r2SCAN gives Gd3SbO7 (space group Cmcm, orthorhombic) (remark: without LO-TO splitting) a maximum zone-center phonon frequency (no LO-TO splitting) of 770 cm^-1.

r2SCAN+rVV10 gives AlTlCl4 (space group Pnma, orthorhombic) (remark: has imaginary modes; without LO-TO splitting) a maximum zone-center phonon frequency (no LO-TO splitting) of 521 cm^-1.

r2SCAN+U gives CaMo3B4O12 (space group C2, monoclinic) (remark: without LO-TO splitting) a maximum zone-center phonon frequency (no LO-TO splitting) of 1361 cm^-1.

r2SCAN+rVV10 predicts that SnAg2TeS2 (space group Imm2, orthorhombic) (remark: without LO-TO splitting) has a maximum zone-center phonon frequency (no LO-TO splitting) of 351 cm^-1.

r2SCAN predicts that ZrNa2Si4O11 (space group C2/c, monoclinic) (remark: has imaginary modes; without LO-TO splitting) has a maximum zone-center phonon frequency (no LO-TO splitting) of 1144 cm^-1.

r2SCAN+U gives CaMoO3 (space group Pnma) (remark: without LO-TO splitting) a maximum zone-center phonon frequency (no LO-TO splitting) of 782 cm^-1.

r2SCAN gives Cs2S2O6 (space group P6_3mc, hexagonal) (remark: without LO-TO splitting) a maximum zone-center phonon frequency (no LO-TO splitting) of 1232 cm^-1.

r2SCAN+U gives FeSbF4 (space group C2/m, monoclinic) (remark: has imaginary modes; without LO-TO splitting) a maximum zone-center phonon frequency (no LO-TO splitting) of 504 cm^-1.

r2SCAN+rVV10 gives K2Pr4O2Cl9 (space group P21/m) (remark: has imaginary modes; without LO-TO splitting) a maximum zone-center phonon frequency (no LO-TO splitting) of 529 cm^-1.

r2SCAN predicts that Sn3Pt2 (space group P6_3/mmc, hexagonal) (remark: without LO-TO splitting) has a maximum zone-center phonon frequency (no LO-TO splitting) of 172 cm^-1.

r2SCAN gives Co2MgS4 (space group Fd-3m, cubic) (remark: without LO-TO splitting) a maximum zone-center phonon frequency (no LO-TO splitting) of 418 cm^-1.

r2SCAN gives ZrZnF6 (space group R-3, rhombohedral) (remark: without LO-TO splitting) a maximum zone-center phonon frequency (no LO-TO splitting) of 640 cm^-1.

r2SCAN gives pyrochlore Tc2Dy2O7 (remark: without LO-TO splitting) a maximum zone-center phonon frequency (no LO-TO splitting) of 746 cm^-1.

r2SCAN+rVV10 predicts that InScZnTe3 (space group Cmcm, orthorhombic) (remark: without LO-TO splitting) has a maximum zone-center phonon frequency (no LO-TO splitting) of 231 cm^-1.

r2SCAN gives Mo4GaLi2Rb3O16 (space group I-42d, tetragonal) (remark: without LO-TO splitting) a maximum zone-center phonon frequency (no LO-TO splitting) of 961 cm^-1.

r2SCAN+rVV10 predicts that Ga2Ag2Te3Se (space group C2, monoclinic) (remark: without LO-TO splitting) has a maximum zone-center phonon frequency (no LO-TO splitting) of 225 cm^-1.